According to GGA-PBEsol, quartz (SiO<sub>2</sub>) in P3<sub>2</sub>21, trigonal has a calculated VBM–CBM gap of 5.7 eV. In experiments on it, the band gap is 9.0 eV (quartz, approximate).
At the GGA-PBEsol level, the (110) facet of tetragonal LuNaSSe in I4<sub>1</sub>md, tetragonal (thickness t = 11.9 Å) shows an ionisation energy of 4.9 eV.
According to GGA-PBE, orthorhombic MgCd<sub>2</sub>HgSe<sub>4</sub> in Pmm2, orthorhombic has a formation energy of -0.7 eV atom⁻¹.
At the GGA-PBEsol level, a slab model of the (110) surface of Hf<sub>2</sub>PtCu (thickness ~9 Å, Mn replacing the outermost Cu atoms) shows a near-Fermi-level density of states (DOS, window half-width ≈ 0.2 eV) of 0.820 states/eV per atom.
At the GGA-PBE level, tetragonal CaCo<sub>2</sub>As<sub>2</sub> in I4/mmm, tetragonal (remark: doubtful: the average over energy may be far from the value at the Fermi level itself, and can even change the other way) shows a degree of spin polarisation around E<sub>F</sub> of 6.66 %.
At the GGA-PBEsol level, a neutral S interstitial in Mn2SSe in R-3m (28-atom cell) shows a calculated largest gap near E<sub>F</sub> of 0.287 eV and a calculated energy gap between occupied and unoccupied states of 0.287 eV.
At the MACE-MPA-0 (machine-learned potential) level, a neutral N vacancy (site 1 of 2) in GaAlN2 in Pmc21 (32-atom cell, from the pure elements) shows a ΔE<sub>f</sub> of 4.4 eV.
At the GGA-PBEsol level, hexagonal Mn<sub>3</sub>Fe<sub>3</sub>Sb<sub>2</sub>P in P-6, hexagonal (remark: doubtful: it relaxed to a cell whose proportions differ from the given one's by over 8%) shows a formation energy of -0.1 eV atom⁻¹.